First-principles data

[r2SCAN meta-GGA] amorphous InGaZnO_x (In/Ga/Zn molar ratio 1/1/2), Zn atom (bonded to 4 O; 3.21 Å from the defect) at interstitial H (charge -1; as H on metal; nearest metals Zn at 1.6 Å, Zn at 1.9 Å, Zn at 2.6 Å, Ga at 2.8 Å and Zn at 3.2 Å) (remark: not checked against measurements; a learned potential made the glass; usually not the lowest form at this charge; without the cell's charged background, about 0.2 eV higher per unit of positive charge; with the core hole its sign may differ): Zn 1s BE shift (initial state only) vs. mean Zn BE of the defect-free film = -0.06 eV, initial-state Zn 1s core-level shift (CLS) from the same atom's binding energy in the pristine structure = 0.06 eV